First-principles data

Compound	Symmetry	System	Method	Remark	Substitutional energy [eV]
ordered Mg₀.₂₅Hg₀.₂₅Zn₀.₅Se	I-42m, tetragonal	Ag_Zn defect, on 1 of 8 sublattice sites	DFT-PBEsol	-	1.85
MnFe2Si	Fm-3m	Mg substituting for Si, 1 in 8	DFT-PBEsol	-	2.56
Zn₂Au₂LaBa	P-3m1, trigonal	Ga_Zn defect, on 1 of 8 sublattice sites	optPBE-vdW	doubtful: it includes the strain energy of another functional's geometry	-0.18
dititanium carbide	I4₁/amd, tetragonal	Zn_Ti defect, on 1 of 16 sublattice sites	WC	doubtful: it includes the strain energy of another functional's geometry	2.24
NiIr₃Sc₄	I4/mmm, tetragonal	Fe_Ir defect (site 1 of 2), on 1 of 12 sublattice sites	r²SCAN+rVV10	doubtful: it includes the strain energy of another functional's geometry	2.57
Al₂W₃Zr₃C₄	P-3m1, trigonal	Hf_W defect (6-fold site), on 1 of 12 sublattice sites	DFT (r2SCAN)	doubtful	-2.40
Zn₂Ta₃N	P4₁32, cubic	C_N defect, on 1 of 4 sublattice sites	DFT (LDA)	doubtful: it includes the strain energy of another functional's geometry	2.12
SnCs₂Sb₂	C2/c, monoclinic	Se_Sb defect, on 1 of 12 sublattice sites	MACE-MPA-0 (machine-learned potential)	-	-1.20